With r²SCAN+rVV10, we obtain for VTc2O8 (C2/m) an effective mass of holes in the b direction of 0.39 m_0, a hole eff. mass (14° from a) of 6.8 m_0 and a hole effective mass at 14 degrees from the direction perpendicular to the ab plane of 37 m_0.

With DFT (r2SCAN), we obtain for CaLa2Rh4Sb3 (P-4m2) an average volume per atom of 22 A^3/atom.

With hybrid DFT (HSE06), we obtain for AuGeHo (P6_3mc) (remark: 4f levels left out) a calculated VBM–CBM gap of 0.0 eV.

With r²SCAN+rVV10, we obtain for C12H20N2O6 (P-1) an energy separation ΔE to the next valence band of 0.17 eV.

Calculations on Ho4Sb3 (I-43d) with r²SCAN+rVV10 yield a ΔEf of -1.2 eV per atom.

Calculations on AlCuLaNi (R3m) with DFT (r2SCAN) yield a Vzz(Al) of 3.77 ×10²¹ V/m², an asymmetry parameter of the electric field gradient at Al of 0.00, an absolute value of the nuclear quadrupole coupling constant of aluminum of 13.3 MHz and a highest Al NQR frequency of 4.00 MHz.

With DFT (r2SCAN), we obtain for IrLa2O5 (I4/m) a La 5d orbital occupancy per atom of 1.1, a DOS-weighted average of E − E_VBM over occupied La 5d states of -3.43 eV, a La 4f orbital occupancy per atom of 0.2, a DOS-weighted average of E − E_VBM over occupied La 4f states of -2.33 eV, an Ir 5d orbital occupancy per atom of 6.6 and a DOS-weighted average of E − E_VBM over occupied Ir 5d states of -4.18 eV.

With DFT (r2SCAN), we obtain for InRuSc (I4mm) a calculated VBM–CBM gap of 0.3 eV.